Simulation summary

Crystal	Space group	Method	min. optical phonon freq. at Γ (imag. as negative) [1/cm]
hexagonal Kr	P6_3/mmc	HSE06+D3	18.29